Calculated properties

According to r²SCAN+rVV10, a Si dangling bond (backed by three C) near the interface of SiO2 on 4H-SiC(11-20) (0.8 Å into the 4H-SiC from interface 1, total charge 0, reaction: Si• + H2 → Si-H + H) (remark: one path at one site in one model; the end is hardly a minimum; the same calculation in HSE06 missed its lab check) has a final-state energy on the reaction path, measured from the unreacted neutral dangling bond and isolated H2 of 0.59 eV.

According to RPBE, a Si dangling bond backed by two O and one Si near the SiO2/Si(001) interface (model 2) (0.9 Å into the amorphous SiO2 from interface 1, total charge 0, reaction: Si• + H2 → Si-H + H) (remark: one path at one site in one model; the end is hardly a minimum; the same calculation in HSE06 missed its lab check) has a final-state energy on the reaction path, measured from the unreacted neutral dangling bond and isolated H2 of 1.11 eV.

At the r²SCAN level, an N dangling bond (backed by two Ga and one Al) near the interface of Si3N4 on the polar faces of Al0.25Ga0.75N (1.0 Å into the Al0.25Ga0.75N from interface 2, the N face, (000-1), of Al0.25Ga0.75N against Si3N4, total charge 0, reaction: N• + H2 → N-H + H) (remark: one path at one site in one model; the bonds that change differ from those named; the released atom ends up bonded, not free; an end point may not be fully relaxed; the path dips below its end; not checked against measurements) shows a final-state energy on the reaction path, measured from the unreacted neutral dangling bond and isolated H2 of 0.23 eV.

At the RPBE level, a threefold-coordinated Ga atom with one dangling bond and three N neighbours, near the interface between Si3N4 and the polar faces of GaN (0.6 Å into the GaN from interface 1, the Ga face, (0001), of GaN against Si3N4, total charge 0, reaction: Ga• + H2 → Ga-H + H) (remark: one path at one site in one model; the released atom ends up bonded, not free; an end point may not be fully relaxed; not checked against measurements) shows a final-state energy on the reaction path, measured from the unreacted neutral dangling bond and isolated H2 of 1.47 eV and a total-energy change from separated reactants to separated products of 1.33 eV.